Relaxed structures from a DFT study of these cases:
- an O vacancy with added H near the interface of amorphous Al2O3 on β-Ga2O3(-201)
- an O vacancy near the interface of amorphous Al2O3 on β-Ga2O3(-201)

They can include metastable forms and reference structures, such as a clean host or a free molecule. Learned potentials proposed many of the starting structures, and made any amorphous part.

A periodic cell (Al48Ga60HO161, charge +1), relaxed in r2SCAN:
270
Lattice="10.5862 0 0 0.3246 10.5813 0 0 0 25.3893" pbc="T T T"
Al 0.467 9.924 0.033
Ga 5.974 8.673 0.13
Ga 3.683 6.651 0.219
Ga 7.834 0.136 0.426
Ga 9.883 2.249 0.351
Ga 1.693 4.23 0.441
O 3.381 4.85 0.828
O 5.45 6.937 0.795
O 7.606 9.07 1.046
O 0.988 2.668 1.093
O 0.401 5.509 1.08
O 4.767 9.945 1.107
O 9.595 0.463 1.185
O 3.884 1.905 1.239
O 6.208 4.011 1.16
O 8.391 6.128 1.168
O 6.655 1.426 1.267
O 2.615 7.684 1.289
O 10.491 8.485 1.317
O 1.852 10.422 1.318
O 8.819 3.379 1.416
Ga 6.462 5.876 2.022
Ga 4.345 3.755 2.085
Ga 2.082 1.595 2.23
Ga 1.043 7.178 2.243
Ga 8.695 8.017 2.189
Ga 3.217 9.269 2.165
Ga 5.073 0.785 2.416
Ga 7.274 2.891 2.48
Ga 9.386 4.94 2.48
Ga 10.846 10.106 2.632
O 4.944 5.301 3.135
O 2.771 3.201 3.171
O 7.127 7.352 3.166
O 3.321 0.38 3.299
O 5.508 2.52 3.333
O 9.898 6.71 3.264
O 7.669 4.632 3.359
O 2.073 6.029 3.436
O 4.289 8.187 3.425
O 1.493 8.827 3.411
O 0.634 1.069 3.496
O 9.264 9.439 3.467
O 6.455 10.254 3.519
O 8.325 1.764 3.608
O 10.522 3.927 3.581
Ga 3.788 6.492 3.949
Ga 5.991 8.53 4.013
Ga 10.012 2.259 4.147
Ga 1.664 4.352 4.065
Ga 7.797 0.096 4.155
Ga 3.192 0.528 5.148
Ga 9.754 6.886 5.128
Ga 5.376 2.653 5.184
Ga 7.557 4.773 5.202
Ga 1.384 8.958 5.245
O 4.889 0.97 5.729
O 9.258 5.215 5.74
O 7.067 3.091 5.763
O 0.843 7.289 5.757
O 3.064 9.445 5.764
O 4.225 3.846 5.941
O 1.491 4.494 5.934
O 6.409 5.972 5.94
O 3.665 6.614 5.864
O 5.865 8.718 5.902
O 7.686 0.264 6.001
O 2.059 1.721 5.962
O 9.866 2.392 6
O 8.611 8.057 5.957
O 10.795 10.168 5.989
Ga 4.85 5.395 6.927
Ga 1.903 6.237 6.948
Ga 4.103 8.358 6.934
Ga 0.504 1.14 6.977
Ga 8.106 2.031 7.008
Ga 2.673 3.262 6.96
Ga 10.287 4.147 6.979
Ga 7.054 7.493 6.952
Ga 9.234 9.592 6.98
Ga 6.256 10.487 6.966
O 9.314 0.78 8.009
O 6.547 1.449 8.018
O 0.913 2.907 7.99
O 8.734 3.569 8.029
O 3.107 5.032 7.982
O 0.354 5.659 8.013
O 5.28 7.135 7.973
O 2.534 7.781 7.964
O 7.464 9.236 7.993
O 4.725 9.894 7.991
O 1.535 0.078 8.226
O 3.705 2.205 8.205
O 5.889 4.348 8.207
O 8.079 6.435 8.226
O 10.258 8.543 8.245
Ga 3.239 0.512 8.743
Ga 5.389 2.671 8.737
Ga 7.577 4.767 8.796
Ga 9.781 6.851 8.778
Ga 1.385 8.966 8.756
Ga 0.779 3.063 9.837
Ga 2.974 5.174 9.841
Ga 5.169 7.266 9.83
Ga 7.359 9.36 9.841
Ga 9.208 0.914 9.853
O 0.306 1.378 10.419
O 2.475 3.494 10.402
O 4.661 5.608 10.44
O 6.856 7.696 10.432
O 9.016 9.843 10.476
O 3.133 0.653 10.612
O 5.278 2.805 10.616
O 10.206 4.245 10.639
O 4.013 8.455 10.621
O 1.255 9.108 10.624
O 6.216 10.57 10.637
O 8.05 2.099 10.665
O 7.461 4.89 10.674
O 1.82 6.36 10.653
O 9.66 7 10.654
Ga 6.442 1.58 11.538
Ga 1.369 0.289 11.6
Ga 3.521 2.434 11.629
Ga 10.101 8.732 11.641
Ga 4.643 9.992 11.62
Ga 8.665 3.668 11.67
Ga 5.691 4.555 11.705
Ga 0.258 5.779 11.671
Ga 7.888 6.63 11.688
Ga 2.455 7.886 11.65
O 2.001 1.814 12.635
O 10.711 10.286 12.626
O 4.745 1.186 12.686
O 6.929 3.291 12.747
O 4.126 3.964 12.658
O 6.323 6.081 12.711
O 8.542 8.179 12.662
O 2.869 9.626 12.656
O 9.724 2.592 12.849
O 1.298 4.708 12.846
O 9.11 5.428 12.764
O 0.677 7.558 12.78
O 5.687 8.924 12.845
O 3.449 6.865 12.947
O 7.483 0.506 12.992
Ga 9.334 0.914 13.42
Ga 0.846 3.027 13.366
Ga 2.969 5.166 13.451
Ga 5.142 7.279 13.461
Ga 7.368 9.255 13.47
H 7.009 1.005 13.76
Al 2.75 9.751 14.426
Al 4.602 1.214 14.484
Al 6.899 3.406 14.559
Al 9.139 5.53 14.583
Al 0.538 7.68 14.599
O 6.318 1.691 14.876
O 4.411 10.161 14.919
O 1.262 0.283 15.129
O 8.567 3.898 15.07
O 10.766 6.011 15.108
O 9.05 1.054 15.235
O 0.758 2.936 15.195
O 5.661 4.531 15.201
O 2.133 8.268 15.168
O 3.524 2.328 15.349
O 2.881 5.072 15.258
O 7.993 6.703 15.298
O 5.318 7.386 15.31
O 7.251 9.506 15.281
O 9.95 8.794 15.413
Al 6.415 6.083 15.919
Al 1.856 1.73 16.006
Al 4.051 3.918 16.109
Al 7.215 0.677 16.21
Al 9.719 2.811 16.175
Al 5.515 9.055 16.18
Al 10.454 10.39 16.225
Al 1.378 5.205 16.449
Al 8.439 8.262 16.438
O 5.578 0.149 17.024
Al 2.302 8.353 16.982
O 0.085 1.429 17.133
O 10.523 4.211 17.17
O 1.48 6.818 17.343
O 6.732 8.107 17.347
O 3.92 9.069 17.26
O 8.698 10.27 17.278
O 2.662 4.213 17.43
O 6.905 5.271 17.385
O 2.583 1.067 17.55
O 1.015 9.52 17.454
O 5.082 3.499 17.644
O 9.29 7.178 17.709
Al 4.057 0.156 17.931
Al 6.993 3.34 17.964
Al 1.053 0.481 18.313
Al 8.197 5.909 18.371
Al 3.824 4.115 18.728
Al 0.314 7.392 18.715
Al 7.798 0.493 18.9
Al 10.235 4.083 18.904
O 8.479 4.209 18.923
O 6.656 1.892 19.128
Al 6.621 8.242 19.134
O 10.701 5.724 19.561
O 2.101 7.893 19.62
O 4.38 0.438 19.666
O 4.186 5.557 19.664
O 7.482 6.775 19.732
O 4.917 8.333 19.713
O 7.546 9.595 19.743
O 0.486 2.846 19.839
O 9.166 0.662 19.921
O 10.3 8.567 19.932
O 1.181 0.158 19.968
O 3.5 2.927 19.993
Al 3.606 7.165 20.126
Al 5.239 2.064 20.273
Al 1.954 3.051 20.82
Al 4.42 9.707 20.805
Al 10.547 1.254 20.935
Al 1.24 9.085 20.857
Al 9.072 9.568 20.909
O 5.828 3.703 20.968
Al 5.038 5.283 21.342
Al 0.33 5.795 21.314
Al 7.99 6.472 21.411
O 1.671 4.638 21.67
O 9.244 5.212 21.839
O 4.091 6.845 21.808
O 2.921 9.409 21.772
O 8.653 8.006 21.944
O 10.616 10.212 21.941
O 5.418 1.456 21.966
O 1.578 1.81 21.96
O 0.91 7.302 22.003
O 6.41 6.222 22.088
O 5.552 9.299 22.088
O 9.507 2.19 22.247
O 8.154 10.529 22.33
Al 6.168 0.05 22.755
Al 5.616 3.116 22.763
O 4.294 4.385 22.76
Al 5.485 7.626 22.837
Al 8.897 3.715 22.907
Al 9.266 0.63 23.233
Al 2.656 4.742 23.174
O 7.199 3.687 23.494
Al 3.105 9.393 23.565
Al 1.743 1.705 23.687
Al 0.982 7.352 23.738
Al 8.629 8.269 23.696
O 6.919 7.946 24.004
O 3.059 0.515 24.105
O 2.067 3.391 24.157
O 2.196 6.113 24.22
O 9.871 7.021 24.248
O 4.269 8.142 24.196
O 1.528 8.934 24.268
O 0.243 1.012 24.367
O 5.275 2.401 24.407
O 9.761 4.127 24.418
O 9.416 9.71 24.416
O 6.204 10.483 24.509
O 8.264 1.658 24.683
Al 4.492 0.958 25.148
Al 6.821 2.868 25.15
Al 9.585 5.64 25.305

A periodic cell (Al48Ga60HO161, charge +1), relaxed in r2SCAN:
270
Lattice="10.5862 0 0 0.3246 10.5813 0 0 0 25.3893" pbc="T T T"
Al 0.477 9.938 0.039
Ga 5.983 8.686 0.132
Ga 3.693 6.661 0.235
Ga 7.839 0.152 0.422
Ga 9.894 2.25 0.373
Ga 1.704 4.24 0.455
O 3.395 4.859 0.825
O 5.462 6.947 0.787
O 7.623 9.078 1.03
O 1 2.673 1.089
O 0.423 5.527 1.082
O 4.78 9.958 1.102
O 9.602 0.473 1.184
O 3.899 1.918 1.24
O 6.214 4.028 1.167
O 8.404 6.142 1.169
O 6.666 1.444 1.258
O 2.619 7.701 1.284
O 10.501 8.498 1.312
O 1.861 10.435 1.317
O 8.815 3.397 1.398
Ga 6.464 5.888 2.031
Ga 4.353 3.765 2.096
Ga 2.091 1.603 2.239
Ga 8.701 8.029 2.193
Ga 3.226 9.28 2.171
Ga 1.052 7.191 2.255
Ga 5.078 0.796 2.425
Ga 7.279 2.903 2.491
Ga 9.387 4.953 2.489
Ga 10.853 10.113 2.639
O 4.948 5.314 3.136
O 2.773 3.213 3.166
O 7.13 7.365 3.158
O 3.326 0.387 3.299
O 5.515 2.526 3.338
O 9.903 6.72 3.265
O 7.674 4.641 3.363
O 2.084 6.033 3.431
O 4.297 8.19 3.418
O 1.499 8.834 3.412
O 0.639 1.08 3.492
O 9.268 9.45 3.459
O 6.467 10.257 3.507
O 8.338 1.767 3.597
O 10.531 3.928 3.567
Ga 3.793 6.5 3.966
Ga 5.995 8.538 4.02
Ga 1.668 4.361 4.074
Ga 7.803 0.105 4.16
Ga 10.02 2.266 4.157
Ga 9.754 6.887 5.137
Ga 3.194 0.524 5.158
Ga 5.378 2.651 5.198
Ga 7.56 4.772 5.214
Ga 1.383 8.957 5.254
O 4.895 0.962 5.719
O 9.266 5.21 5.73
O 0.85 7.282 5.746
O 7.075 3.084 5.754
O 3.068 9.436 5.755
O 4.222 3.846 5.94
O 1.493 4.49 5.938
O 6.406 5.966 5.946
O 3.666 6.61 5.871
O 8.605 8.059 5.949
O 5.862 8.713 5.902
O 7.686 0.263 5.999
O 2.061 1.719 5.965
O 9.87 2.393 6.002
O 10.791 10.17 5.981
Ga 4.851 5.385 6.944
Ga 4.098 8.353 6.944
Ga 0.502 1.137 6.985
Ga 8.104 2.029 7.016
Ga 2.678 3.255 6.973
Ga 10.288 4.145 6.988
Ga 1.898 6.235 6.958
Ga 7.05 7.492 6.959
Ga 9.231 9.592 6.985
Ga 6.253 10.484 6.973
O 9.313 0.777 8.006
O 6.545 1.444 8.012
O 0.916 2.902 7.994
O 8.73 3.572 8.02
O 3.103 5.024 7.987
O 0.349 5.66 8.011
O 5.274 7.125 7.978
O 2.526 7.78 7.963
O 7.456 9.23 7.991
O 4.716 9.892 7.985
O 1.535 0.068 8.22
O 3.717 2.196 8.212
O 5.885 4.324 8.215
O 8.076 6.427 8.22
O 10.263 8.528 8.222
Ga 3.235 0.508 8.755
Ga 5.4 2.647 8.787
Ga 7.571 4.762 8.801
Ga 9.773 6.851 8.786
Ga 1.377 8.963 8.768
Ga 0.776 3.044 9.846
Ga 5.157 7.252 9.841
Ga 7.335 9.36 9.847
Ga 9.183 0.907 9.857
Ga 2.969 5.154 9.85
O 0.289 1.362 10.416
O 2.473 3.475 10.412
O 4.655 5.589 10.445
O 6.844 7.687 10.433
O 9.02 9.81 10.427
O 3.106 0.64 10.618
O 8.025 2.105 10.635
O 10.2 4.235 10.627
O 3.99 8.441 10.613
O 1.236 9.097 10.63
O 6.177 10.565 10.616
O 5.283 2.772 10.655
O 7.455 4.888 10.673
O 1.815 6.34 10.661
O 9.649 6.991 10.655
Ga 1.333 0.28 11.617
Ga 6.469 1.521 11.639
Ga 3.518 2.407 11.645
Ga 8.653 3.649 11.647
Ga 2.439 7.878 11.649
Ga 4.624 9.98 11.614
Ga 5.685 4.523 11.705
Ga 0.241 5.767 11.663
Ga 7.873 6.626 11.699
Ga 10.066 8.738 11.658
O 1.976 1.802 12.644
O 10.686 10.286 12.647
O 4.708 1.161 12.696
O 6.915 3.282 12.738
O 4.113 3.95 12.675
O 6.313 6.057 12.717
O 8.516 8.16 12.68
O 2.849 9.616 12.656
O 9.694 2.582 12.845
O 9.1 5.413 12.76
O 0.663 7.544 12.773
O 5.652 8.91 12.849
O 7.498 0.447 12.859
O 1.269 4.69 12.853
O 3.44 6.86 12.952
Ga 9.198 0.905 13.365
Ga 0.811 3.002 13.368
Ga 2.944 5.16 13.423
Ga 7.345 9.342 13.397
Ga 5.144 7.259 13.467
Al 2.74 9.749 14.417
Al 4.611 1.194 14.485
Al 6.875 3.342 14.529
Al 9.125 5.492 14.567
Al 0.524 7.67 14.575
O 4.398 10.144 14.94
O 6.245 1.72 14.983
O 1.241 0.261 15.147
O 8.541 3.866 15.06
O 10.748 6.001 15.102
O 2.12 8.258 15.148
O 9.023 1.043 15.226
O 0.729 2.943 15.214
O 5.662 4.501 15.222
O 2.853 5.067 15.245
O 3.477 2.305 15.323
O 7.999 6.646 15.339
O 5.318 7.334 15.328
O 7.24 9.448 15.26
O 9.945 8.773 15.408
Al 6.421 6.029 15.945
Al 1.833 1.719 16.001
Al 3.997 3.895 16.044
Al 7.206 0.588 16.089
Al 9.674 2.784 16.157
Al 5.509 9.012 16.164
Al 10.45 10.383 16.19
Al 1.339 5.212 16.407
Al 8.438 8.225 16.391
Al 2.3 8.34 16.947
O 5.598 0.074 17.049
O 0.073 1.422 17.137
O 10.423 4.245 17.171
O 1.486 6.812 17.331
O 6.749 8.024 17.349
O 3.916 9.031 17.261
O 8.689 10.276 17.25
O 2.567 4.194 17.432
O 6.976 5.145 17.414
O 2.58 1.036 17.541
O 0.998 9.487 17.458
O 4.982 3.478 17.579
Al 6.806 3.192 17.715
O 9.313 7.178 17.716
Al 4.057 0.12 17.92
Al 1.047 0.454 18.298
Al 8.205 5.948 18.359
Al 3.767 4.127 18.696
Al 0.352 7.441 18.704
Al 7.806 0.501 18.845
Al 10.427 4.132 18.903
O 6.639 1.923 19.073
O 8.628 4.275 19.138
Al 6.635 8.257 19.125
O 4.194 5.562 19.627
O 0.232 5.756 19.564
O 2.114 7.918 19.619
O 4.384 0.452 19.657
O 7.492 6.775 19.738
O 4.934 8.348 19.705
O 7.562 9.613 19.724
O 0.557 2.861 19.846
O 9.16 0.708 19.898
O 10.307 8.586 19.939
O 1.181 0.169 19.961
O 3.536 2.957 20.003
H 8.199 4.026 19.972
Al 3.62 7.178 20.101
Al 5.248 2.085 20.261
Al 4.429 9.722 20.799
Al 10.564 1.267 20.925
Al 2.002 3.057 20.86
O 5.914 3.733 20.95
Al 1.251 9.101 20.865
Al 9.078 9.609 20.903
Al 5.063 5.298 21.317
Al 0.368 5.823 21.323
Al 8.006 6.526 21.431
O 1.691 4.649 21.69
O 9.254 5.235 21.813
O 4.11 6.853 21.781
O 2.933 9.428 21.773
O 10.619 10.246 21.931
O 5.438 1.489 21.952
O 1.6 1.81 21.974
O 0.928 7.332 22.011
O 8.666 8.051 21.954
O 6.425 6.244 22.086
O 5.569 9.322 22.078
O 9.521 2.231 22.229
O 8.164 10.577 22.313
Al 6.18 0.076 22.749
O 4.311 4.38 22.715
Al 5.654 3.138 22.765
Al 5.493 7.648 22.833
Al 8.928 3.743 22.935
Al 9.276 0.662 23.233
Al 2.687 4.756 23.187
O 7.226 3.72 23.504
Al 3.12 9.416 23.569
Al 1.762 1.72 23.705
Al 1.004 7.373 23.749
Al 8.642 8.29 23.713
O 6.93 7.963 23.998
O 3.081 0.534 24.109
O 2.096 3.407 24.165
O 2.226 6.137 24.214
O 9.887 7.041 24.247
O 4.283 8.162 24.183
O 1.541 8.96 24.267
O 0.253 1.032 24.365
O 5.304 2.421 24.402
O 9.8 4.168 24.415
O 9.427 9.736 24.408
O 6.223 10.503 24.502
O 8.285 1.68 24.675
Al 4.516 0.978 25.154
Al 6.843 2.89 25.167
Al 9.607 5.666 25.317

A periodic cell (Al48Ga60HO161, charge +3), relaxed in HSE06:
270
Lattice="10.5862 0 0 0.3246 10.5813 0 0 0 25.3893" pbc="T T T"
Al 0.437 9.887 0.025
Ga 5.903 8.646 0.097
Ga 9.846 2.201 0.32
Ga 3.637 6.616 0.269
Ga 7.787 0.121 0.449
Ga 1.695 4.175 0.445
O 3.365 4.818 0.803
O 5.407 6.912 0.76
O 7.623 8.988 0.898
O 0.959 2.604 1.002
O 9.564 0.43 1.129
O 0.418 5.448 1.055
O 4.738 9.935 1.099
O 8.555 3.292 1.172
O 8.408 6.058 1.151
O 6.628 1.384 1.304
O 3.835 1.877 1.286
O 6.122 4.02 1.253
O 2.571 7.688 1.273
O 10.46 8.465 1.299
O 1.813 10.402 1.307
Ga 6.369 5.863 2.048
Ga 4.297 3.747 2.131
Ga 2.039 1.579 2.239
Ga 8.663 8.019 2.187
Ga 3.176 9.259 2.192
Ga 1.015 7.188 2.263
Ga 5.019 0.773 2.484
Ga 9.313 5.009 2.53
Ga 7.206 2.879 2.568
Ga 10.816 10.099 2.623
O 2.682 3.219 3.127
O 7.078 7.348 3.103
O 4.873 5.31 3.154
O 3.275 0.359 3.318
O 9.862 6.729 3.27
O 5.457 2.497 3.378
O 7.652 4.603 3.378
O 2.031 6.025 3.424
O 4.261 8.161 3.409
O 1.454 8.827 3.41
O 9.209 9.457 3.405
O 0.58 1.076 3.456
O 10.463 3.89 3.471
O 6.444 10.211 3.492
O 8.315 1.743 3.583
Ga 3.729 6.493 3.999
Ga 5.955 8.505 4.031
Ga 1.587 4.359 4.06
Ga 7.762 0.089 4.175
Ga 9.98 2.252 4.173
Ga 3.172 0.508 5.187
Ga 5.353 2.635 5.25
Ga 7.544 4.758 5.249
Ga 9.738 6.886 5.166
Ga 1.359 8.956 5.264
O 4.882 0.935 5.715
O 7.064 3.064 5.746
O 9.262 5.193 5.699
O 0.838 7.277 5.737
O 3.049 9.415 5.749
O 1.459 4.481 5.918
O 3.64 6.602 5.885
O 5.845 8.694 5.901
O 7.669 0.257 6.004
O 2.043 1.712 5.97
O 9.855 2.394 6.003
O 4.204 3.842 5.958
O 6.392 5.957 5.956
O 8.587 8.06 5.955
O 10.771 10.171 5.986
Ga 0.486 1.139 6.997
Ga 8.087 2.031 7.037
Ga 2.654 3.258 6.977
Ga 10.271 4.15 7
Ga 4.831 5.385 6.96
Ga 1.877 6.241 6.974
Ga 7.03 7.491 6.972
Ga 4.077 8.353 6.962
Ga 9.213 9.594 7
Ga 6.239 10.482 6.994
O 9.299 0.791 8.017
O 6.521 1.455 8.008
O 0.901 2.916 7.997
O 8.704 3.589 8.011
O 3.08 5.03 7.989
O 0.317 5.676 7.997
O 5.259 7.128 7.985
O 2.499 7.793 7.96
O 7.441 9.236 8.002
O 4.694 9.898 7.978
O 1.526 0.077 8.226
O 3.707 2.201 8.213
O 5.875 4.326 8.225
O 8.064 6.428 8.224
O 10.249 8.534 8.231
Ga 3.225 0.517 8.763
Ga 5.383 2.655 8.803
Ga 7.554 4.772 8.823
Ga 9.753 6.862 8.801
Ga 1.36 8.976 8.776
Ga 9.196 0.928 9.874
Ga 0.793 3.064 9.852
Ga 2.983 5.165 9.858
Ga 5.172 7.259 9.85
Ga 7.347 9.372 9.864
O 0.301 1.388 10.423
O 2.489 3.489 10.419
O 6.854 7.7 10.442
O 9.029 9.832 10.435
O 4.668 5.6 10.453
O 5.88 0.002 10.642
O 3.139 0.654 10.626
O 1.829 6.367 10.643
O 4.015 8.455 10.622
O 1.245 9.125 10.639
O 8.052 2.123 10.677
O 5.302 2.783 10.673
O 10.22 4.252 10.651
O 7.461 4.901 10.698
O 9.645 7.006 10.672
Ga 1.349 0.297 11.617
Ga 2.455 7.899 11.63
Ga 4.645 10 11.612
Ga 6.486 1.542 11.66
Ga 3.554 2.424 11.656
Ga 8.668 3.682 11.667
Ga 5.702 4.549 11.73
Ga 0.261 5.801 11.652
Ga 7.88 6.659 11.73
Ga 10.066 8.777 11.681
O 2.007 1.817 12.623
O 4.755 1.201 12.75
O 4.13 3.976 12.678
O 6.314 6.094 12.736
O 0.678 7.565 12.745
O 8.507 8.208 12.694
O 2.873 9.64 12.656
O 10.688 10.338 12.654
O 6.933 3.306 12.788
O 1.303 4.746 12.839
O 9.096 5.433 12.802
O 7.506 0.501 12.908
O 9.716 2.65 12.89
O 5.666 8.959 12.865
O 3.446 6.899 12.958
Ga 0.868 3.046 13.293
Ga 9.204 0.967 13.374
Ga 2.977 5.194 13.425
Ga 7.348 9.402 13.432
Ga 5.146 7.313 13.454
Al 2.792 9.771 14.407
Al 4.69 1.215 14.539
Al 0.555 7.672 14.527
Al 6.895 3.352 14.57
Al 9.133 5.503 14.601
O 4.432 10.169 14.981
O 0.88 3.019 15.139
O 10.766 6.02 15.104
O 1.308 0.288 15.15
O 9.127 1.159 15.24
O 6.304 1.761 15.157
O 8.542 3.875 15.192
O 5.687 4.519 15.238
O 2.91 5.1 15.245
O 2.117 8.303 15.151
O 5.312 7.391 15.325
O 9.986 8.802 15.29
O 7.213 9.498 15.297
O 3.543 2.304 15.38
O 8.001 6.657 15.379
Al 6.375 6.076 15.902
Al 1.885 1.753 16.032
Al 9.886 2.835 16.009
Al 10.553 10.431 16.025
Al 4.044 3.911 16.058
Al 5.5 9.045 16.188
Al 8.443 8.31 16.278
Al 7.107 0.643 16.394
Al 1.384 5.211 16.38
Al 2.233 8.424 16.935
O 0.151 1.534 17.02
O 10.49 4.245 17.133
O 8.809 10.089 17.105
O 5.538 0.076 17.154
O 1.496 6.846 17.328
O 3.846 9.07 17.294
O 2.595 4.204 17.395
O 6.759 8.134 17.379
O 6.745 5.404 17.494
O 0.901 9.581 17.483
O 2.52 1.086 17.625
O 4.994 3.492 17.635
O 7.477 2.131 17.654
O 9.309 7.308 17.714
Al 3.967 0.142 17.939
H 8.176 1.836 18.272
Al 6.696 3.75 18.331
Al 8.151 6.082 18.311
Al 0.875 0.614 18.38
Al 3.732 4.13 18.685
Al 0.377 7.353 18.676
Al 9.288 9.863 18.763
Al 10.18 4.166 18.854
O 8.43 4.384 18.912
Al 6.635 8.332 19.13
O 9.611 0.804 19.308
O 4.125 5.607 19.574
O 10.685 5.779 19.571
O 4.408 0.533 19.711
O 2.031 7.897 19.651
O 4.904 8.418 19.697
O 7.817 9.524 19.743
O 0.411 2.949 19.844
O 7.473 6.85 19.755
O 10.234 8.688 19.806
O 1.315 0.155 19.997
O 3.336 3.027 20.042
O 5.884 3.619 20.072
Al 3.585 7.218 20.073
Al 4.863 2.148 20.392
Al 1.257 9.135 20.846
Al 4.373 9.745 20.806
Al 10.533 1.264 20.867
Al 1.805 3.142 20.867
Al 5.047 5.29 21.141
Al 8.922 9.395 21.216
Al 0.299 5.828 21.326
Al 7.973 6.398 21.4
O 1.655 4.714 21.699
O 4.113 6.824 21.734
O 9.236 5.173 21.82
O 2.913 9.404 21.795
O 10.482 10.225 21.8
O 5.425 1.652 22.01
O 1.488 1.853 21.964
O 6.383 6.109 22.013
O 0.821 7.376 21.978
O 5.561 9.353 22.036
O 9.408 2.143 22.138
O 8.632 7.886 22.067
O 8.077 10.551 22.31
O 4.36 4.251 22.48
Al 6.107 0.114 22.774
Al 5.461 7.624 22.795
Al 8.893 3.671 22.887
Al 5.596 3.105 23.076
Al 2.735 4.755 23.128
Al 9.212 0.634 23.239
O 7.202 3.693 23.509
Al 3.1 9.413 23.597
Al 1.724 1.722 23.696
Al 0.991 7.345 23.728
Al 8.601 8.146 23.864
O 6.863 7.878 23.965
O 3.06 0.548 24.095
O 2.164 3.404 24.114
O 2.285 6.146 24.134
O 4.28 8.175 24.143
O 1.518 8.933 24.247
O 0.207 0.998 24.3
O 9.898 6.931 24.269
O 9.435 9.646 24.33
O 9.793 4.048 24.368
O 6.143 10.478 24.49
O 8.217 1.561 24.609
O 5.321 2.411 24.609
Al 4.473 0.923 25.242
Al 9.611 5.534 25.316
Al 6.954 2.869 25.354
